Calculated properties

r²SCAN+rVV10//rev-vdW-DF2 predicts that the reaction H2O* + O* → 2 OH* on Si-terminated tetragonal WSi2(112) (remark: not checked against measurements; the surface itself rearranges) has a reaction energy (each species adsorbed separately) of -1.42 eV.
ωB97M-V//r²SCAN+rVV10 gives the reaction N-H* + Hf(MeCp)2Me(OMe) → N-Hf(MeCp)2Me* + MeOH (Hf(MeCp)2Me(OMe) = methoxo(methyl)bis(methylcyclopentadienyl)hafnium) on amorphous Si$_{3}$N$_{4}$ film surface with NH$_{2}$ and NH site densities of 4.3 and 4.3 nm⁻², respectively (1.16 nm² cell) (remark: not checked against measurements; its edge-sharing tetrahedra may be unusually reactive; one patch of a glass that a learned potential made; the slab has a lower form) a reaction energy (from the separated reactants to the adsorbed products) of -0.63 eV, a reaction energy (from the separated reactants to the separated products) of -0.35 eV and a desorption energy of the gaseous product of 0.28 eV.
r²SCAN+rVV10 predicts that the ligand transfer O* + SF4 → O-SF3* + F*, which hands F to a top In atom (originally bonded to 5 O) on bare bixbyite In2O3(111) (1.78 nm² cell) (remark: not checked against measurements; other bonds change too; the ligand ends on another atom) has a reaction energy (from the separated reactants to the product) of -2.69 eV.
r²SCAN+rVV10 predicts that the reaction SiHCl2* → SiCl2* + H* (decomposition of an adsorbed fragment; the group's H moves to a surface Si atom that is three or more bonds from its site, and its Si atom bonds to a surface Ge atom that is two bonds from its site) at the two atoms of one dimer (Si-SiHCl2 and Si-H) on otherwise clean Si0.5Ge0.5(001)-2×1, strained to the lattice of Si (−2.0%) (2.36 nm² cell) (remark: not checked against measurements; one random arrangement of the alloy; the reference surface relaxed to a lower form) has a reaction energy of -0.52 eV.
rev-vdW-DF2 gives *NHN → *NH + *N over Cu(111) (remark: not checked against measurements) a reaction energy (each species adsorbed separately) of -0.05 eV.
rev-vdW-DF2//r²SCAN+rVV10 predicts that the reaction InCp → C5H4In* + H* (by C-H scission, on the surface's metal atoms; InCp = (cyclopentadienyl)indium) on bare TiN(100) surface (1.16 nm² cell) (remark: not checked against measurements; its electronic state is in doubt) has a reaction energy (from the separated reactants to the adsorbed products) of 0.35 eV.
rev-vdW-DF2 gives the reaction CH2CC* → CHCC* + H* on Al-terminated RuAl(100) (remark: not checked against measurements) a reaction energy (each species adsorbed separately) of 0.40 eV.
RPBE//rev-vdW-DF2 gives the reaction N2H4* → 2 NH2* on Ru(0001) precovered with 1.9 (EtCp) per nm² (1.59 nm² cell) (remark: not checked against measurements) a reaction energy (each species adsorbed separately) of -1.94 eV.